DFT results

When the (101) facet of Ti₃Pt₄Bi₂Sb₂ (I-42m) (terminated by half a layer of Bi over Pt, from the bulk band edges) is calculated with r2SCAN, the electron affinity is 3.82 eV.
We ran HSE06 on the (10-12) facet of LiBaSb (P6₃/mmc) (terminated by LiSb over 2 Ba, from the bulk band edges) and found that its electron affinity is 2.28 eV.
We ran HSE06 on the (311) facet of CaMo₂O₄ (Fd-3m) (terminated by O (out of 3 O) over Mo, from the bulk band edges) and found that its electron affinity is 1.40 eV.
We ran r2SCAN on the (101) facet of Sr₂SiO₃Cl₂ (I4/m) (terminated by Sr over OCl, from the bulk band edges) and found that its electron affinity is 0.25 eV.
We ran r2SCAN on the (10-2) surface of Zn2(BO3)(OH) (P21) (ending in ZnO over Zn, from the bulk band edges) and found that its electron affinity is 3.14 eV.
When the (001) facet of Ba₃BPS₇ (Pnma) (terminated by 2 S over P, from the bulk band edges) is calculated with HSE06, the electron affinity is 2.97 eV.
When the (01-12) facet of ScAl(BO₃)₂ (R-3) (terminated by BO over 2 O, from the bulk band edges) is calculated with r2SCAN, the electron affinity is 3.47 eV.
When the (021) facet of InAl₇N₈ (Cm) (terminated by Al₄N₃ over N, from the bulk band edges) is calculated with r2SCAN, the electron affinity is 2.43 eV.
We ran r2SCAN on the (001) facet of Sc₂Se₃ (Fddd) (terminated by ScSe₂ over Sc₂Se₂, from the bulk band edges) and found that its electron affinity is 4.35 eV.
When the (001) facet of AlVO₄ (C2/m) (terminated by 2 O over Al, from the bulk band edges) is calculated with r2SCAN, the electron affinity is 4.85 eV.
When the (100) facet of RuGa₃ (P4₂/mnm) (terminated by RuGa₂ over RuGa₂, from the bulk band edges) is calculated with r2SCAN, the electron affinity is 4.00 eV.
When the (10-10) surface of Al4B6O15 (R3) (ending in O over B (out of BO2), O, BO (out of B4O4) and O, from the bulk band edges) is calculated with r2SCAN, the electron affinity is 1.99 eV.
When the (103) facet of Y₂Si₂O₇ (P2₁/m) (terminated by Si (out of SiO₂) over half a layer of Y₂O₃, 2 O (out of SiO₂) and SiO₂, from the bulk band edges) is calculated with r2SCAN, the electron affinity is 0.09 eV.
We ran r²SCAN+rVV10 on the (101) facet of C₁₂H₁₀O₂PbS₂ (P2₁/c) (terminated by H over half a layer of H₄C₂O₂, 2 C and H, from the bulk band edges) and found that its electron affinity is 3.70 eV.
When the (010) facet of InGaBr₄ (P2/c) (terminated by 2 Br over In, from the bulk band edges) is calculated with r²SCAN+rVV10, the electron affinity is 3.82 eV.
We ran r²SCAN+rVV10 on the (001) facet of Ba₂La₂Se₅ (Cmce) (terminated by half a layer of Ba₂Se over LaSe₂, from the bulk band edges) and found that its electron affinity is 2.50 eV.
When the (10-1) facet of monoclinic AgSCN (terminated by half a layer of Ag₂N₂ over C, from the bulk band edges) is calculated with HSE06, the electron affinity is 2.71 eV.
When the (110) facet of kappa-Al₂O₃ (terminated by AlO (out of Al₅O₈) over Al₄O₇ (out of Al₅O₈) and Al₆O₈, from the bulk band edges) is calculated with HSE06, the electron affinity is 1.05 eV. As measured, Al2O3 (phase not stated) has an electron affinity of 1 eV.
When the (110) facet of luzonite-type In₃GaAs₄ (P-43m) (terminated by InGaAs₂ over As, from the bulk band edges) is calculated with r²SCAN+rVV10, the electron affinity is 4.90 eV.
When the (2-21) facet of Na₄MoO₂N₂ (P-1) (terminated by Na (out of Na₄MoO₂) over N, Na₃MoO₂ (out of Na₄MoO₂) and N, from the bulk band edges) is calculated with HSE06, the electron affinity is 1.04 eV.
We ran HSE06 on the (10-12) facet of ZnFeIrO₆ (P-31c) (terminated by O over 2 O, O and FeIr, from the bulk band edges) and found that its electron affinity is 5.88 eV.
We ran HSE06 on the (001) facet of Cu₂ZrF₈ (I222) (terminated by Cu over 2 F, from the bulk band edges) and found that its electron affinity is 4.33 eV.
We ran r²SCAN+rVV10 on the (101) facet of HgCd₂Te₃ (Cc) (terminated by HgCd₂Te₃ over HgCd₂Te₃, from the bulk band edges) and found that its electron affinity is 4.75 eV.
When the (001) facet of Rb₂Cu(H₂P₂O₇)₂·2H₂O (P-1) (terminated by O over H, from the bulk band edges) is calculated with r2SCAN, the electron affinity is 4.68 eV.